Computed values

orthorhombic WRhYO6 (Pna21), (310) surface | the study of adsorption in HSE06+D4 (starting from r²SCAN's structures) | H2O adsorption energy (HSE06+D4): -1.70 eV | NH3 adsorption energy (HSE06+D4): -2.34 eV | HSE06+D4 adsorption energy difference (H2O minus NH3): 0.64 eV